DFT results

Crystal  Symmetry  Case  Theory  Remark  Magnetic moment [μB per atom]  measured
fluorite-type TbO2  -  4f electrons not frozen in the core  r²SCAN  in its own antiferromagnetic order  0.00  -
CoFe2O4  Imma  -  PBE0  -  0.43  CoFe2O4 (spinel, Fd-3m): saturation moment per atom 0.529 μB